Calculated properties

[rev-vdW-DF2//r2SCAN+rVV10] partially F-substituted Si(100)-(2×1):Cl (one Cl per dimer atom, 5.1 Cl nm⁻² exchanged for F), removal of one surface atom as SiF(g), surface area of 1.18 nm² per cell (remark: not checked against measurements; an upper bound): energy of removal at the most favourable site found, using surface ligands where any are needed = 5.56 eV
[rev-vdW-DF2//r2SCAN+rVV10] Cl-covered Cu(100) at a coverage of 15.8 Cl atoms/nm², starting from the clean surface, removal of one surface atom as CuCl2(g), surface area of 1.01 nm² per cell (remark: not checked against measurements; a rebuilt layer, which a real surface needn't reach; an upper bound): energy of removal at the most favourable site found, using surface ligands where any are needed = 1.72 eV
[HSE06//r2SCAN+rVV10] originally adsorbate-free Ge(100) with buckled dimer rows in p(2×2) order, with 1.6 HBr nm⁻² added by adsorption, removal of one surface atom as GeBr2(g), surface area of 1.28 nm² per cell (remark: not checked against measurements; an upper bound): energy of removal at the most favourable site found, using surface ligands where any are needed = 3.57 eV
[RPBE//r2SCAN+rVV10] Ir(111), with a quarter layer of O in fcc hollows (2×2), after adsorbing 3.9 Cl per nm², removal of one surface atom as IrCl(g), surface area of 1.02 nm² per cell (remark: not checked against measurements; an upper bound): energy of removal at the most favourable site found, using surface ligands where any are needed = 5.96 eV
[RPBE//r2SCAN+rVV10] restructured amorphous SiO₂ surface bearing OH groups following uptake of 0.7 HF per nm², removal of one surface atom as H2O(g), surface area of 1.45 nm² per cell (remark: not checked against measurements; a rebuilt layer, which a real surface needn't reach; an upper bound; one patch of a glass that a learned potential made): energy of removal at the most favourable site found, using surface ligands where any are needed = 0.74 eV
[rev-vdW-DF2//r2SCAN+rVV10] Si₀.₅Ge₀.₅(100)-2×1 with one Cl per dimer atom, post-replacement of 6.5 Cl/nm² with F, removal of one surface atom as SiF4(g), surface area of 1.23 nm² per cell (remark: not checked against measurements; a rebuilt layer, which a real surface needn't reach; an upper bound; one random arrangement of the alloy): energy of removal at the most favourable site found, using surface ligands where any are needed = 1.84 eV
[r2SCAN+rVV10] O-covered Ru(0001) at a coverage of 23.8 O atoms/nm², starting from the clean surface, removal of one surface atom as RuO(g), surface area of 0.76 nm² per cell (remark: not checked against measurements; a rebuilt layer, which a real surface needn't reach; an upper bound; r2SCAN+rVV10's magnetism here may be an artefact): energy of removal at the most favourable site found, using surface ligands where any are needed = 6.02 eV
[rev-vdW-DF2//r2SCAN+rVV10] initially bare anatase TiO2(101), after adsorbing 3.4 HF per nm², removal of one surface atom as TiF4(g), 1.16 nm² cell (remark: not checked against measurements; a rebuilt layer, which a real surface needn't reach; an upper bound): energy of removal at the most favourable site found, using surface ligands where any are needed = 4.27 eV